{"compound": "barium ruthenium phosphide (Ba₃Ru₂P₄)", "space_group": "Fdd2, No. 43", "method": "r²SCAN", "density [g/cm³]": 5.12, "energy above competing phases [meV/atom]": 292, "cohesive energy [eV/atom]": 4.44, "states at Fermi level [per eV per atom]": 0.38}
{"compound": "ordered Sn₀.₂₅Ge₀.₇₅O₂", "space_group": "Immm, No. 71", "method": "HSE", "computed band gap [eV]": 3.28}
{"compound": "lithium strontium osmium oxide (LiSr₃OsO₆)", "space_group": "R3̄c, No. 167", "method": "r²SCAN", "computed band gap [eV]": 1.53}
{"compound": "Lu2RuO6", "space_group": "C2/c", "method": "r²SCAN", "net magnetic moment [μB per atom]": 0.00}
{"compound": "B₃AsO₆", "space_group": "R3, No. 146", "method": "the RPA on formation and cohesion (on r²SCAN's orbitals)", "remark": "from grey As", "formation energy by the RPA [eV per atom]": -2.26}
{"compound": "Sr4Tc5O15", "space_group": "R-3m", "system": "(01-12) surface", "method": "r²SCAN", "surface energy [J/m²]": 1.14}
{"compound": "copper tin oxide (Cu₂SnO₅)", "space_group": "P2₁/c, No. 14", "method": "r²SCAN+rVV10", "density [g/cm³]": 6.58, "energy above competing phases [meV/atom]": 58, "cohesive energy [eV/atom]": 4.34}
{"compound": "Cu2Au2TiO4", "space_group": "P42/n", "method": "r²SCAN+U", "formation energy [eV per atom]": -1.14}
{"compound": "hafnium molybdenum oxide (Hf₂MoO₇)", "space_group": "P2₁/c, No. 14", "method": "r²SCAN+rVV10", "computed band gap [eV]": 2.97}
{"compound": "aluminum tungsten oxide (Al₂WO₆)", "space_group": "P4₂/mnm, No. 136", "method": "HSE", "Young's modulus in HSE06 [GPa]": 364, "shear modulus in HSE06 [GPa]": 146, "bulk modulus in HSE06 [GPa]": 241, "Young's modulus over density [GPa cm³/g]": 56.7}
{"compound": "cesium calcium telluride (Cs₂CaTe₂)", "space_group": "Ibam, No. 72", "system": "(010) facet", "method": "r²SCAN+rVV10", "surface energy [J/m²]": 0.19}
{"compound": "manganese iron iridium oxide (MnFe₂IrO₆)", "space_group": "C2/m, No. 12", "method": "r²SCAN+U", "density [g/cm³]": 6.95, "energy above competing phases [meV/atom]": 120, "states at Fermi level [per eV per atom]": 0.35}